Calculated properties

DD-PBE0 run on nitrogen substituting for oxygen in amorphous InGaZnO4, O site, d(O–In) = 2.06, 2.21, 2.24 Å and d(O–Zn) = 2.16 Å in the defect-free structure (remark: a learned potential made the glass; not checked against measurements, and a related check on crystals missed; one site in one model; includes a lasting rearrangement of the glass) finished: reaction energy of filling the O vacancy (negative if favourable) (from ½N2, charge 0 when empty and -1 when filled, Fermi level at the conduction band minimum) = 0.19 eV, reaction energy of filling the O vacancy (negative if favourable) (from ½N2, charge +2 when empty and -1 when filled, Fermi level at the conduction band minimum) = -1.65 eV
rev-vdW-DF2 run on the reaction AlCl3* → AlCl2* + Cl* on Al-terminated Al3Ta(110) (remark: this method missed its lab check) finished: activation barrier from the adsorbed reactant = 0.54 eV, energy of the transition state relative to the gas-phase reactant = -1.78 eV
r2SCAN+rVV10//rev-vdW-DF2 run on on Rh(211), the step Rh(CH3C(O)CHC(CH2)O)(a) → Rh(a) + CH3C(O)CHC(CH2)O(a) (remark: this method puts whole depositions too far uphill; the slab's lower magnetic state isn't used) finished: reaction energy (each species adsorbed separately) = 0.38 eV
B2GP-PLYP-D3(BJ)//ωB97X-D3(BJ) run on the gas-phase dissociative electron attachment e⁻ + NbCl5(OH2) → NbCl4(OH2) + Cl⁻ (remark: not checked against measurements) finished: thermochemical threshold energy at 0 K = -0.51 eV
r2SCAN+rVV10//rev-vdW-DF2 run on adsorbed SiCl on the (0001) surface of cobalt, in-plane cell area 0.85 nm² (remark: not checked against measurements; its magnetic state may differ from rev-vdW-DF2's; the program warned about an electronic state) finished: mean formation energy per adsorbate (8.2 per nm², against SiH4(g), HCl(g) and H2(g)) = -1.94 eV
CCSD(T)//ωB97X-D3(BJ) run on the gas-phase dissociation tmeda → (CH3)2NCHCH2N(CH3)2 + H, parent molecule: tetramethylethylenediamine (remark: not checked against measurements) finished: bond dissociation energy at 0 K = 3.81 eV
DFT (r2SCAN) run on Ga2O3 (amorphous), O atom (bonded to 3 Ga; 3.50 Å from the defect) at interstitial H (charge -1; as a hydroxyl; nearest metals Ga at 2.4 Å, Ga at 2.4 Å, Ga at 2.8 Å, Ga at 3.0 Å and Ga at 3.3 Å) (remark: not checked against measurements; a learned potential made the glass; metals trap two of the electrons, and in HSE06 such forms are almost never as stable as charge +1; includes a lasting rearrangement of the glass; without the cell's charged background, about 0.2 eV higher per unit of positive charge; with the core hole its sign may differ) finished: initial-state O 1s binding-energy shift (relative to its element's mean in the defect-free film) = 0.47 eV, initial-state O 1s binding-energy shift (relative to the same atom without the defect) = 0.12 eV
ωB97M-V/SMD//B3LYP-D4 run on the aqueous cleavage of the Ga-O bond of Ga(OH)2(H2O)-OZn(OH)(H2O)2 (a cluster model of an oxide of In, Ga, Zn or Sn, such as IGZO or ITO) by water, 3 further explicit waters, in pure water, hydrolysis (remark: this method missed its lab check; includes the metal's uptake of water; the metal may hold too few waters; forms with a further bridge, which can be much lower, were left out) finished: electronic energy of the reactant complex relative to the separated reactants = -69.0 kJ/mol, electronic energy of the transition state relative to the separated reactants (Ga-O breaks) = -18.0 kJ/mol, electronic energy of the product complex relative to the separated reactants = -60.0 kJ/mol